CaPtZnAl2 (space group I4mm) / DFT (PBEsol) / DOS near E_F (about ±0.2 eV) 0.487 states/eV per atom / unscreened plasma energy averaged over polarisation directions 5.961 eV / unscreened plasma energy in the basal plane 6.276 eV / ω_p ∥ c 5.276 eV / direction-averaged ρλ 10.31 10⁻¹⁶ Ω m² / ρλ figure of merit for basal-plane transport 9.197 10⁻¹⁶ Ω m²
Rh2CuAl (space group P4/mmm) / HSE06 hybrid DFT / DOS near E_F (about ±0.2 eV) 0.600 states/eV per atom / average band velocity magnitude at E_F 4.337 10⁵ m/s
CoNi5 (space group P4/mmm), -0.8% uniaxial strain along [110] / r2SCAN meta-GGA / DOS near E_F (about ±0.2 eV) 1.062 states/eV per atom / electron spin polarization in an energy window around E_F -75.81 % / maximum site-projected spin moment 1.983 μB / strain energy 0.360 meV atom⁻¹ / uniaxial stress σ (positive in tension) -1.268 GPa
divanadium carbide (space group R-3m) / HSE06 hybrid DFT / DOS near E_F (about ±0.2 eV) 0.602 states/eV per atom / average band velocity magnitude at E_F 2.962 10⁵ m/s
Nb3Mo5 (space group P4mm) / HSE06 hybrid DFT (remark: doubtful) / DOS near E_F (about ±0.2 eV) 0.432 states/eV per atom
Y6Al2C (space group Fm-3m), on the lattice of Y6Al2O / DFT (PBEsol) / DOS near E_F (about ±0.2 eV) 0.646 states/eV per atom
PdNiSi2 (space group Pmm2) / DFT (PBEsol) / DOS near E_F (about ±0.2 eV) 0.285 states/eV per atom / average band velocity magnitude at E_F 6.259 10⁵ m/s / Hill-averaged shear modulus G_H 47.86 GPa / E_Hill 131.8 GPa / unscreened plasma energy averaged over polarisation directions 5.320 eV / direction-averaged ρλ 12.90 10⁻¹⁶ Ω m²
Al2Pd3Zn (space group P4/mmm), on the lattice of Mg2Pd3Zn / HSE06 hybrid DFT / DOS near E_F (about ±0.2 eV) 0.348 states/eV per atom
ordered In1.5Ga0.5NAs (space group Amm2) / r²SCAN+rVV10 / DOS near E_F (about ±0.2 eV) 0.132 states/eV per atom
Zr2CS MAX phase (space group P63/mmc), +3% biaxial strain in the (10-10) plane, other dimensions held / DFT (PBEsol) / DOS near E_F (about ±0.2 eV) 0.214 states/eV per atom / strain energy 34.70 meV atom⁻¹ / average in-plane normal stress (+ tensile, − compressive) 11.47 GPa
YRh2NiB (space group P4/mmm) / optB88-vdW / DOS near E_F (about ±0.2 eV) 0.073 states/eV per atom
Au3In4 (space group Cmmm) / LDA (VWN) / DOS near E_F (about ±0.2 eV) 0.374 states/eV per atom
Ti3ZnCo2 (space group P4/mmm) / PBEsol+SOC / DOS near E_F (about ±0.2 eV) 1.012 states/eV per atom
rock-salt HfN (space group Fm-3m), +1.8% shear strain between [001] and [110] / DFT (PBEsol) / DOS near E_F (about ±0.2 eV) 0.295 states/eV per atom / average band velocity magnitude at E_F 11.05 10⁵ m/s / strain energy 1.514 meV atom⁻¹ / shear stress τ 2.371 GPa
BaNi2Si (space group R-3m) / r2SCAN meta-GGA / DOS near E_F (about ±0.2 eV) 0.687 states/eV per atom / average band velocity magnitude at E_F 4.292 10⁵ m/s / unscreened plasma energy averaged over polarisation directions 5.075 eV / unscreened plasma energy in the basal plane 6.066 eV / ω_p ∥ c 1.921 eV / direction-averaged ρλ 11.12 10⁻¹⁶ Ω m²
TmAgSe2 (space group P-421m) / DFT (PBEsol) / DOS near E_F (about ±0.2 eV) 2.032 states/eV per atom / electron spin polarization in an energy window around E_F -78.74 % / maximum site-projected spin moment 1.544 μB
NaTiSe2 (space group I-4m2) / DFT (PBEsol) / DOS near E_F (about ±0.2 eV) 0.568 states/eV per atom / average band velocity magnitude at E_F 2.013 10⁵ m/s / electron spin polarization in an energy window around E_F 61.78 % / Hill-averaged shear modulus G_H 7.33 GPa / E_Hill 20.57 GPa / C11 59.38 GPa
La2GaZn2Ge (space group P-6m2) / vdW-DF2 / DOS near E_F (about ±0.2 eV) 1.013 states/eV per atom
hexagonal molybdenum phosphide, +1.5% biaxial strain in the (11-20) plane / DFT (PBEsol) / DOS near E_F (about ±0.2 eV) 0.392 states/eV per atom / average band velocity magnitude at E_F 6.207 10⁵ m/s / strain energy 9.394 meV atom⁻¹ / average in-plane normal stress (+ tensile, − compressive) 7.050 GPa
SrMgCu2Cd2 (space group P-3m1) / r2SCAN meta-GGA / DOS near E_F (about ±0.2 eV) 0.423 states/eV per atom
Ni2Co3 (space group I4/mmm) / HSE06 hybrid DFT / DOS near E_F (about ±0.2 eV) 0.393 states/eV per atom / electron spin polarization in an energy window around E_F -47.45 % / maximum site-projected spin moment 2.217 μB
TiAgSn (space group P63/mmc) / MN15-L / DOS near E_F (about ±0.2 eV) 0.731 states/eV per atom
L10 VPt, -1% biaxial strain in the (001) plane / HSE06 hybrid DFT / DOS near E_F (about ±0.2 eV) 0.408 states/eV per atom / average band velocity magnitude at E_F 7.227 10⁵ m/s / strain energy 4.526 meV atom⁻¹ / average in-plane normal stress (+ tensile, − compressive) -5.888 GPa
Mo3Cr (space group Immm) / DFT-LDA / DOS near E_F (about ±0.2 eV) 0.683 states/eV per atom / average band velocity magnitude at E_F 5.913 10⁵ m/s